Simulation summary

With DFT (PBEsol), we obtain for the tantalum vanadium oxide TaV3O8 [Cmmm] ((100) biaxial strain, ε = +0.8%) a largest spin moment on one atom of 1.349 μB, an energy relative to the unstrained cell of 2.268 meV/atom and a mean in-plane stress, positive in tension of 4.635 GPa.
With PBE+U, we obtain for Li2V3SeO8 [R-3m] a largest spin moment on one atom of 1.780 μB.
Calculations on the strontium vanadium manganese oxide Sr3VMnO8 [R3m] with PBEsol+U yield a largest spin moment on one atom of 1.573 μB.
Calculations on the vanadium rhodium oxide V2Rh4O9 [Pbam] with DFT (r2SCAN) yield a largest spin moment on one atom of 2.020 μB.
Calculations on the zinc chromium oxide ZnCr2O4 [Fd-3m] ((001) biaxial strain, ε = +2.4%) with DFT (PBE) (remark: not the ground state) yield a largest spin moment on one atom of 2.620 μB.
Calculations on LaCeO3 [P3m1] (+2.4% biaxial strain in the (0001) plane, other dimensions held) with PBEsol+D3(BJ) yield a largest spin moment on one atom of 0.803 μB.
Calculations on the Ni-Cu compound Ni3Cu4 [C2/m] with DFT (PBEsol) yield a largest spin moment on one atom of 0.124 μB.
Calculations on the cobalt technetium oxide Co2TcO4 [Imma] with DFT (r2SCAN) yield a largest spin moment on one atom of 2.680 μB.
With PBE+U, we obtain for the Eu-Pt-In compound EuPt4In4 [P6_3/mmc] a largest spin moment on one atom of 6.670 μB.
With DFT (PBEsol), we obtain for the cesium iron sulfide CsFeS2 [Immm] a largest spin moment on one atom of 2.820 μB.
Calculations on the hafnium vanadium oxide HfVO4 [P2_1] (in the ferromagnetic phase) with mBJ yield a largest spin moment on one atom of 0.901 μB.
With PBE+U, we obtain for Fe2BiAsO6 [Cmc2_1] a largest spin moment on one atom of 3.740 μB.
Calculations on the lithium manganese indium fluoride Li2MnInF7 [Imma] with DFT (r2SCAN) yield a largest spin moment on one atom of 4.600 μB.
With DFT (PBE), we obtain for the terbium arsenide TbAs [I4/mmm] a largest spin moment on one atom of 5.750 μB. In the lab, TbAs (NaCl type) shows an ordered moment of 7.7 μB (for Tb, low temperature, neutron diffraction).
Calculations on SnReS2Se2 [Cm] with rVV10 (remark: doubtful) yield a largest spin moment on one atom of 0.568 μB.
Calculations on cubic perovskite CaVO3 (P = 12 GPa) with PBE+U (remark: doubtful) yield a largest spin moment on one atom of 1.078 μB.
With hybrid DFT (HSE06), we obtain for MnCdB4H16 [Cmm2] a largest spin moment on one atom of 3.962 μB.
With DFT (PBEsol), we obtain for the iron aluminum fluoride FeAlF5 [Immm] a largest spin moment on one atom of 3.313 μB.
Calculations on the zirconium vanadium chloride ZrVCl6 [Fm-3m] (in the ZrTaCl6 lattice) with DFT (r2SCAN) yield a largest spin moment on one atom of 2.542 μB.
Calculations on the chromium niobium oxide CrNbO4 [I-4m2] with DFT (r2SCAN) yield a largest spin moment on one atom of 2.851 μB.
Calculations on MoVTe4 [P-6m2] with DFT (r2SCAN) yield a largest spin moment on one atom of 1.212 μB.
With TPSS, we obtain for the barium titanium ruthenium oxide Ba2TiRuO6 [P4/mmm] ((001) biaxial strain, ε = -1.5%) (remark: doubtful) a largest spin moment on one atom of 0.701 μB.
With DFT (r2SCAN), we obtain for the magnesium thallium vanadium oxide MgTlVO4 [Pnma] a largest spin moment on one atom of 0.000 μB.
Calculations on TiBiFe2O6 [R3] (+3% biaxial strain in the (0001) plane) with DFT (PBEsol) yield a largest spin moment on one atom of 3.562 μB and a mean in-plane stress, positive in tension of 7.303 GPa.
With DFT (PBEsol), we obtain for the cadmium manganese telluride CdMnTe2 [Cm] (under uniaxial strain of +1.5% in the [010] direction, other dimensions fixed) a largest spin moment on one atom of 4.026 μB, an energy relative to the unstrained cell of 1.292 meV/atom and a uniaxial stress, positive in tension of 0.963 GPa.
Calculations on the rubidium potassium rhodium fluoride RbKRhF6 [F-43m] (under uniaxial strain of +1.5% in the [001] direction) with DFT (r2SCAN) yield a largest spin moment on one atom of 0.771 μB.
Calculations on the manganese cobalt tin antimonide Mn2Co4SnSb [R-3m] with rVV10 yield a largest spin moment on one atom of 3.279 μB.
With DFT (PBEsol), we obtain for the zinc chromium fluoride ZnCrF6 [R-3] a largest spin moment on one atom of 1.880 μB.
Calculations on the potassium aluminum chromium oxide KAlCrO4 [Imm2] with PBE+U yield a largest spin moment on one atom of 1.990 μB.
Calculations on NiP2SnSe6 [C2] with rev-vdW-DF2 yield a largest spin moment on one atom of 1.010 μB.
With DFT (r2SCAN), we obtain for the vanadium chloride VCl3 [R-3] (under biaxial strain of +1.5% in the (0001) plane, other dimensions fixed) (remark: not the ground state) a largest spin moment on one atom of 1.766 μB.
With DFT (r2SCAN), we obtain for the barium ruthenium iron oxide Ba3RuFeO6 [R-3c] a largest spin moment on one atom of 3.830 μB.